First-principles data

| Compound | Space group | Method | Remark | Result |
|---|---|---|---|---|
| CaZrPd2 | P4/mmm | DFT (PBEsol) | - | elastic constant C44 28.16 GPa; Poisson's ratio (Hill average) 0.330; longitudinal speed of sound in a polycrystal 4.255 km/s; transverse speed of sound in a polycrystal 2.144 km/s; elastic Debye temperature 263.5 K |
| CsRb2TlCl4 | I4/mmm | PET-OMat-S+D3(BJ) (machine-learned potential) | - | elastic constant C44 3.82 GPa; highest zone-centre vibration of the computed cell 146.2 cm⁻¹; Poisson's ratio (Hill average) 0.306; longitudinal speed of sound in a polycrystal 2.682 km/s; transverse speed of sound in a polycrystal 1.416 km/s; elastic Debye temperature 141.8 K |
| SbInTe2 | R-3m | PET-OMAD-S (machine-learned potential) | - | elastic constant C44 33.93 GPa; Poisson's ratio (Hill average) 0.280; longitudinal speed of sound in a polycrystal 2.929 km/s; transverse speed of sound in a polycrystal 1.620 km/s; elastic Debye temperature 171.9 K |
| Sc3CoPd2 | P4/mmm | SevenNet-0 (machine-learned potential) | - | elastic constant C44 21.82 GPa; Poisson's ratio (Hill average) 0.435; longitudinal speed of sound in a polycrystal 4.589 km/s; transverse speed of sound in a polycrystal 1.554 km/s; elastic Debye temperature 203.9 K |
| ZnAlSbTe | R3m | PET-OMat-S (machine-learned potential) | - | elastic constant C44 23.31 GPa; Poisson's ratio (Hill average) 0.262; longitudinal speed of sound in a polycrystal 4.106 km/s; transverse speed of sound in a polycrystal 2.330 km/s; elastic Debye temperature 248.5 K |
| In5Al2As7 | R3m | DFT (PBEsol) | - | elastic constant C44 25.77 GPa; Poisson's ratio (Hill average) 0.288; Vickers hardness (empirical estimate) 4.415 GPa; longitudinal speed of sound in a polycrystal 4.373 km/s; transverse speed of sound in a polycrystal 2.384 km/s; elastic Debye temperature 265.3 K |
| SrPdCuZn | R3m | PET-OMAD-S (machine-learned potential) | - | elastic constant C44 12.70 GPa; Poisson's ratio (Hill average) 0.308; longitudinal speed of sound in a polycrystal 3.644 km/s; transverse speed of sound in a polycrystal 1.919 km/s; elastic Debye temperature 232.0 K |
| YAgZnAl2 | I4mm | PET-MAD-S 1.6 (machine-learned potential) | - | elastic constant C44 49.40 GPa; Poisson's ratio (Hill average) 0.315; longitudinal speed of sound in a polycrystal 4.879 km/s; transverse speed of sound in a polycrystal 2.538 km/s; elastic Debye temperature 316.6 K |
| HgZn3SSe3 | P3m1 | Stillinger-Weber (force field) | - | elastic constant C44 25.26 GPa; Poisson's ratio (Hill average) 0.325; longitudinal speed of sound in a polycrystal 4.133 km/s; transverse speed of sound in a polycrystal 2.106 km/s; elastic Debye temperature 246.0 K |
| Cs2NaRhCl6 | P-3m1 | PET-OMAD-S (machine-learned potential) | - | elastic constant C44 2.31 GPa; Poisson's ratio (Hill average) 0.256; longitudinal speed of sound in a polycrystal 2.144 km/s; transverse speed of sound in a polycrystal 1.228 km/s; elastic Debye temperature 131.5 K |
| Mn2Ge2STe3 | R3m | MACE-MPA-0 (machine-learned potential) | not the ground state | elastic constant C44 19.51 GPa; Poisson's ratio (Hill average) 0.321; longitudinal speed of sound in a polycrystal 3.529 km/s; transverse speed of sound in a polycrystal 1.813 km/s; elastic Debye temperature 210.1 K |
| Sc2IrAg | Fm-3m | DFT (PBEsol) | - | elastic constant C44 54.75 GPa; Poisson's ratio (Hill average) 0.361; longitudinal speed of sound in a polycrystal 4.532 km/s; transverse speed of sound in a polycrystal 2.114 km/s; elastic Debye temperature 272.8 K |